Simulation summary

| compound | system | method | remark | min. principal dielectric constant (static) | second-largest principal static dielectric constant | largest principal zero-frequency dielectric constant |
|---|---|---|---|---|---|---|
| rutile-structured TiO₂ with 1 aluminum substituted for titanium and 1 interstitially incorporated hydrogen per 8 formula units | 0% biaxially strained (001) film, most favorable arrangement found, P1 structure, a ≤ b in the ideal rutile setting, single-domain fixed-strain response at 0 K | r2SCAN+rVV10 with PBEsol's Born charges and ε∞ | this method missed its lab check; undoped rutile TiO2 comes out much too soft | 71.2 | 88.7 | 131 |
| rutile TiO2 with 1 Be for Ti and 1 O vacancy in 16 formula units | lowest arrangement found, stress-free, space group P1, the ideal rutile cell's axes a ≤ b, single domain at 0 K and fixed strain | r2SCAN+rVV10 with PBEsol's Born charges and ε∞ | this method missed its lab check; the rutile cell is partly reconstructed; the rutile cell can't hold a distortion that may lower it; the cell is polar, so this may be a frozen ferroelectric's response; undoped rutile TiO2 comes out much too soft | 72.1 | 111 | 202 |
| perovskite polymorph of CaTiO₃ | (110) film clamped to the lattice of SrRuO3, space group Pna21, pseudocubic axes a ≤ b, single domain at 0 K and fixed strain | PBEsol | the same calculation in r2SCAN+rVV10 missed its lab check; the cell is polar, so this may be a frozen ferroelectric's response; r2SCAN+rVV10 overestimates undoped CaTiO3's permittivity | 55.9 | 186 | 204 |
| (101)-oriented TiO₂/HfO₂ superlattice in the rutile structure | 1 and 1 cation planes in turn, stress-free, space group Pc, the ideal rutile cell's axes, single domain at 0 K and fixed strain | PBEsol | the same calculation in r2SCAN+rVV10 missed its lab check; the cell is polar, so this may be a frozen ferroelectric's response; undoped rutile TiO2 comes out much too soft | 34.4 | 43.3 | 52.3 |
| perovskite polymorph of SrTiO₃ | monodomain epitaxial (111) film, misfit strain -2%, P1̄ symmetry, a ≤ b ≤ c in pseudocubic notation, at 0 K and constant strain | PBEsol | the same calculation in r2SCAN+rVV10 missed its lab check; a very soft mode makes the permittivity uncertain normal to the film; functionals disagree over twofold along one direction; omits the quantum motion that keeps real SrTiO3 non-polar | 295 | 415 | 960 |
| rutile cell of 8 TiO₂ formula units with 2 Ti replaced with Al and 1 O atom removed | single-domain epitaxial (001) film at 0 K, biaxial strain of 0%, fixed cell, most stable of the arrangements tested, Cm phase, ideal rutile frame with a ≤ b | LDA | the same calculation in r2SCAN+rVV10 missed its lab check; undoped rutile TiO2 comes out much too soft | 27.8 | 34.5 | 67.4 |
| Sc/W co-substituted anatase TiO₂ with 2 Sc and 1 W on the Ti sublattice per 8 f.u. | lowest-energy configuration found, relaxed to zero stress, space group P1, parent anatase axes with a ≤ b, single domain at 0 K and constant strain | PBEsol | the same calculation in r2SCAN+rVV10 missed its lab check; functionals disagree over twofold along one direction; functionals disagree on whether it's polar; the cell is polar, so this may be a frozen ferroelectric's response | 21.9 | 85.0 | 116 |
| SrTiO₃/CaTiO₃ superlattice (perovskite structure, (111) orientation) | 3 and 1 cation planes in turn, stress-free, space group P1, pseudocubic axes a ≤ b ≤ c, single domain at 0 K and fixed strain | LDA | the same calculation in r2SCAN+rVV10 missed its lab check; functionals disagree over twofold along one direction; functionals disagree on how polar it is; the cell is polar, so this may be a frozen ferroelectric's response; its symmetry isn't settled; omits the quantum motion that keeps real SrTiO3 non-polar | 129 | 202 | 347 |
| 8-formula-unit perovskite SrHfO₃ cell containing 1 Ga and 1 Nb in place of Hf atoms | lowest arrangement found, stress-free, space group P-1, pseudocubic axes a ≤ b ≤ c, single domain at 0 K and fixed strain | LDA | the same calculation in r2SCAN+rVV10 missed its lab check | 28.0 | 30.0 | 39.6 |
| perovskite polymorph of PbTiO₃ | (001) film at +3% biaxial strain, space group Pmc21, pseudocubic axes a ≤ b, single domain at 0 K and fixed strain | PBEsol | the same calculation in r2SCAN+rVV10 missed its lab check; functionals give different space groups; the cell is polar, so this may be a frozen ferroelectric's response | 28.7 | 84.3 | 112 |
| rutile TiO₂ supercell (16 formula units) with 1 Al substituting for Ti and 1 F for O | most stable configuration found, fully relaxed cell, monoclinic Cm, parent rutile axes with a ≤ b, monodomain, constant strain, T = 0 K | r2SCAN+rVV10 with PBEsol's Born charges and ε∞ | this method missed its lab check; the cell is polar, so this may be a frozen ferroelectric's response; undoped rutile TiO2 comes out much too soft | 139 | 153 | 325 |
| SrTiO₃/SrHfO₃ superlattice (perovskite structure, (001) orientation) | 1 and 1 cation planes in turn, stress-free, space group Pc, pseudocubic axes a ≤ b, single domain at 0 K and fixed strain | r2SCAN+rVV10 with PBEsol's Born charges and ε∞ | this method missed its lab check; the cell is polar, so this may be a frozen ferroelectric's response; its symmetry isn't settled; omits the quantum motion that keeps real SrTiO3 non-polar | 38.0 | 47.1 | 65.2 |